Simulation summary

Crystal  Symmetry  Theory  Heat of formation [eV atom⁻¹]
SrCuF$_4$  #148  PBE  -2.67
MnHfN$_2$  #156  r2SCAN  -1.33
Rb4Sc5S10  C2/m  r2SCAN  -1.94
Cu$_6$PS$_5$Br  #161  HSE06  -0.41
CsSr2TcO6  R3  r2SCAN  -2.23
K$_2$NaTaSe$_6$  #111  r2SCAN  -0.95
La$_4$O$_4$TeSe$_2$  #38  r2SCAN  -3.06
LiFeCr$_2$O$_8$  #81  r2SCAN  -1.80